DFT results

Formula	Symmetry	Case	Functional	Remark	Result
TiCuTlTe3	P2_1/m	(010) surface, 5.8 Å film	PET-OMat-S (machine-learned potential)	-	surface energy 0.32 J m⁻²
Pb2AuAgNa2Se4	P-1	-	WC	doubtful: it includes the strain energy of another functional's geometry	formation energy per atom -0.50 eV atom⁻¹
PtLaGe3	P2/m	substitutional Al impurity at the Ge site (site 2 of 3), 16.7% Al	OFR2	doubtful: the cell isn't fully relaxed	mean density of states in a window of roughly ±0.4 eV centred on E_F 0.383 states/eV per atom
Ti4NbRu5	P4/mmm	-	hybrid DFT (HSE06)	-	computed E_gap 0.00 eV
MoP	-	(110) film, about 8 Å thick	DFT-PBEsol	-	work function φ 4.48 eV
IrTaSr	P4/nmm	-	DFT-PBEsol	-	volume per atom 24.9 Å³/atom
K2PdF4	C2/m	(110) surface, 15.0 Å film	hybrid DFT (HSE06)	-	electron affinity (EA) 1.78 eV
InCu2Lu2	P4/mbm	(100) surface, 3.6 Å film	BEEF-vdW	-	mean density of states in a window of roughly ±0.2 eV centred on E_F 0.908 states/eV per atom